Calculated properties

Li2BaGeSe2S2 (Fmm2)
functional: HSE06
atomic volume: 24.1 Å³/atom

Hf2Ti2CN (Cmmm)
functional: r2SCAN
DOS near EF (about ±0.2 eV): 0.481 states/eV per atom
ħω_p (directional average): 3.848 eV
orientation-averaged ρλ product: 14.17 10⁻¹⁶ Ω m²

CaYIr2Ga (Imm2), +1.5% shear strain between [001] and [100]
functional: r2SCAN
lowest zone-center optical phonon frequency (negative if imaginary): 88.41 1/cm

SrAuAs (P-6m2)
functional: HSE06
lowest zone-center optical phonon frequency (negative if imaginary): 65.87 1/cm

Sn3SSeTe (I4mm)
functional: MACE-MPA-0 (machine-learned potential)
atomic volume: 29.0 Å³/atom

Ir2Ga3 (P-3m1)
functional: BEEF-vdW
elastic stiffness constant C33: 255.6 GPa
elastic stiffness constant C44: 37.70 GPa
νH: 0.365
polycrystalline P-wave velocity: 4.222 km s⁻¹
transverse sound velocity vt of the polycrystalline aggregate: 1.948 km s⁻¹
Debye temperature from elastic constants: 257.3 K

Al2BP2As (P3m1), -1.5% biaxial strain in the (10-10) plane
functional: r2SCAN
ΔE vs. the undeformed cell: 5.886 meV per atom
half-trace of the in-plane stress tensor (compression negative): -3.454 GPa

NiAs-type MgSe
functional: PBEsol
lowest zone-center optical phonon frequency (negative if imaginary): 125.8 1/cm
lattice thermal conductivity at 300 K, averaged over x, y and z: 5.009 W m-1 K-1
in-plane (⊥ c) lattice thermal conductivity at 300 K: 4.364 W m-1 K-1
c-axis lattice thermal conductivity at 300 K: 6.299 W m-1 K-1
lattice thermal conductivity (κxx + κyy + κzz)/3 at 300 K with one isotope per element: 5.166 W m-1 K-1

FeCr2S4 (C2/m), at p = 3 GPa
functional: AM05
calculated VBM–CBM gap: 0.00 eV

Cs2Sb2STe3 (P1)
functional: PBEsol
transverse sound velocity vt of the polycrystalline aggregate: 1.041 km s⁻¹
Debye temperature from elastic constants: 99.86 K

elpasolite Cs2KGaF6, in the unit cell of Rb2KGaF6
functional: DD-r2SCANH
calculated min. direct gap: 12.10 eV

Mg3Ti4Al (P4/mmm), in the unit cell of Mg3Sc4Al
functional: PBEsol+SOC
remark: doubtful
total magnetic moment per atom: 0.11 μB/atom

SrHfO3 (C2/m)
functional: r2SCAN
lowest zone-center optical phonon frequency (negative if imaginary): 93.25 1/cm
ε∞ (isotropic average): 3.643
directionally averaged long-wavelength refractive index: 1.909

Li2Al2Se3Te (C2)
functional: PBEsol
atomic volume: 24.4 Å³/atom

Mg2YCo2 (I4/mmm)
functional: r2SCAN
lowest zone-center optical phonon frequency (negative if imaginary): 110.3 1/cm

V4IrAu (P4/mmm)
functional: r2SCAN
DOS near EF (about ±0.2 eV): 1.454 states/eV per atom